First-principles data

Q: What does r²SCAN give for BaMgZn2 [Amm2]?
A: The formation energy is -0.10 eV per atom.

Task: estimate the GGA-PBEsol result for Na2HfAs2 [P-3m1].
Answer: formation energy -0.55 eV per atom

Q: What does PET-MAD-S 1.6 (machine-learned potential) give for HfZrCSi [Pmn21]?
A: The formation energy is -0.59 eV per atom.

Task: estimate the vdW-DF3-opt1 result for Ba2AuSb [Amm2].
Answer: formation energy -0.93 eV per atom

Task: estimate the r²SCAN result for NbTiN [P4/nmm].
Answer: formation energy -0.95 eV per atom

Task: estimate the HSE result for Sc3IrRh2Ga3 [P-62m] (remark: doubtful: it includes the strain energy of another functional's geometry).
Answer: formation energy -1.00 eV per atom

Q: What does optB88-vdW give for Mg3Cd3Se5Te [P3m1] (remark: doubtful: it includes the strain energy of another functional's geometry)?
A: The formation energy is -0.92 eV per atom.

Q: What does optPBE-vdW give for Pt2InGa [P4/mmm]?
A: The formation energy is -0.41 eV per atom.

Task: estimate the PET-MAD-S 1.6 (machine-learned potential) result for TiPd4 [I4/m].
Answer: formation energy -0.53 eV per atom

Q: What does GGA-PBEsol give for SrCaCd2 [Amm2]?
A: The formation energy is -0.29 eV per atom.

Q: What does r²SCAN give for HgInI [F-43m]?
A: The formation energy is -0.35 eV per atom.

Experiment gives InBr3 (C2/m) a formation enthalpy of -97.2 kcal/mol (298 K).
Task: estimate the SevenNet-l3i5+D3(BJ) (machine-learned potential) result for InBr3 [C2/m].
Answer: formation energy -1.07 eV per atom

Q: What does vdW-DF2 give for Mo2NiRh [Pmm2] (remark: doubtful: it includes the strain energy of another functional's geometry)?
A: The formation energy is 0.05 eV per atom.

Q: What does GGA-PBEsol give for AgZn2GaO4 [I-42m]?
A: The formation energy is -1.30 eV per atom.

Task: estimate the HSE result for InGa2SbAs2 [Cm] (remark: doubtful: it includes the strain energy of another functional's geometry).
Answer: formation energy -0.35 eV per atom

Task: estimate the r²SCAN result for YInSe2 [R-3m].
Answer: formation energy -1.52 eV per atom